Calculated properties

BaCaCr2O6 [No. 123], ferromagnetic order by r2SCAN+rVV10 → net magnetic moment μ 0.40 μB/atom
LaFeO3 [No. 167], initialized in the R3c phase by PBE+rVV10L → net magnetic moment μ 0.59 μB/atom; vs lab value: LaFeO3 (orthorhombic perovskite, Pnma): saturation moment per atom 0.0088 μB (single crystal, in a saturating field, weak ferromagnetic moment of canted antiferromagnet)